Co2ZnAl3 (P4/mmm); PET-OMat-S (machine-learned potential); ΔH$_{f}$: -0.38 eV atom⁻¹
hexagonal Pd$_{6}$Cu$_{2}$Ge (No. 189); r2SCAN meta-GGA; ΔH$_{f}$: -0.21 eV atom⁻¹
monoclinic CsCuTiSe$_{3}$ (No. 11); r2SCAN meta-GGA; ΔH$_{f}$: -1.17 eV atom⁻¹
monoclinic Ag$_{2}$ZnIn$_{2}$S$_{5}$ (No. 8); r2SCAN meta-GGA; ΔH$_{f}$: -0.64 eV atom⁻¹
rhombohedral Fe$_{2}$Co$_{2}$Al (No. 166); r2SCAN meta-GGA; ΔH$_{f}$: -0.30 eV atom⁻¹
ScNiSn (F-43m); vdW-DF-cx (remark: doubtful: it includes the strain energy of another functional's geometry); ΔH$_{f}$: -0.66 eV atom⁻¹
orthorhombic NbGeTe$_{4}$ (No. 36), two-dimensional (2D) nanosheet, 1-layer-thick film; PET-OMAD-S (machine-learned potential) (remark: doubtful: it includes the strain energy of another functional's geometry); ΔH$_{f}$: -0.23 eV atom⁻¹
monoclinic Pt$_{5}$In (No. 12); r2SCAN meta-GGA; ΔH$_{f}$: -0.26 eV atom⁻¹